Computed values

Formula  Symmetry  Method  Theoretical energy band gap [eV]  measured
potassium telluride (K₂Te)  Fm3̄m, no. 225  r2SCAN  2.6  -
Ca5Zr3F22  P21212  r2SCAN+rVV10  6.2  -
chalcopyrite ZnSnP2  I-42d  evGW0  1.8  band gap = 1.45 eV (chalcopyrite, 300 K, direct, undoped)
Bi₂TiO₅  Cmc2₁, no. 36  HSE06  3.9  -
SrCu₂O₂  I4₁/amd, no. 141  DD-r2SCANH with spin-orbit coupling  3.5  optical gap = 3.3 eV (tetragonal, direct, approximate)
Mg2AlCr3S8  R-3m  HSE06  2.8  -
Ba₂MgSeO₆  Fm3̄m, no. 225  r2SCAN  1.5  -
SbTe  P3̄m1, no. 164  r2SCAN+D4  0.0  -